First-principles data

According to HSE06+D3, AuS2Cl (space group C2221) has a V/N of 25 Å3/atom.
At the hybrid DFT (HSE06) level, Mo3Ru4Co (space group Cmm2) shows a V/N of 14 Å3/atom.
At the DFT-PBEsol level, BeHg4Te5 (beryllium mercury telluride) (space group I-4, tetragonal) (+1.6% biaxial strain in the (001) plane) shows a V/N of 32 Å3/atom.
According to rVV10, C4H20Cl6Ir2O6 (space group P-1, triclinic) (+0.8% biaxial strain in the (001) plane) has a V/N of 11 Å3/atom.
According to PET-OMat-S (machine-learned potential), fergusonite GdNbO4 (+2% uniaxial strain along [010]) has a V/N of 13 Å3/atom.
At the DFT (r2SCAN) level, ZrNiGe4 (zirconium nickel germanide) (space group P4/mmm, tetragonal) (+1% biaxial strain in the (001) plane) shows a V/N of 18 Å3/atom.
According to DFT-PBEsol, MgFe2B2 (space group I4/mmm) (remark: not the ground state) has a V/N of 10 Å3/atom.
According to DFT (r2SCAN), wurtzstannite Cu2ZnGeS4 (-0.8% uniaxial strain along [010]) has a V/N of 18 Å3/atom.
At the DFT-PBEsol level, the Mo-Al compound Mo2Al3 (space group I4/mmm, tetragonal) (+2.4% biaxial strain in the (001) plane) shows a V/N of 16 Å3/atom.
According to hybrid DFT (HSE06), CsK3S2 (cesium potassium sulfide) (space group P-4m2, tetragonal) has a V/N of 37 Å3/atom.
According to DFT (r2SCAN), Be2HgZn2Se5 (space group R3m) has a V/N of 22 Å3/atom.
According to DFT (r2SCAN), Cd8SeTe7 (space group Fmm2, orthorhombic) has a V/N of 34 Å3/atom.
According to rigid-ion Morse (force field), CaZrSiGeO7 (space group P1, triclinic) has a V/N of 13 Å3/atom.
According to DFT (r2SCAN), Ag2SiSe3 (space group Cc) (at 3 GPa) has a V/N of 22 Å3/atom.
At the HSE06+D3 level, O1-NiO2 (space group P-3m1) (+3% uniaxial strain along [0001]) shows a V/N of 10 Å3/atom.
According to PET-OMat-S (machine-learned potential), the Sc-Hf-Fe compound ScHf2Fe9 (space group R-3m, rhombohedral) (+4.5% biaxial strain in the (0001) plane) has a V/N of 14 Å3/atom.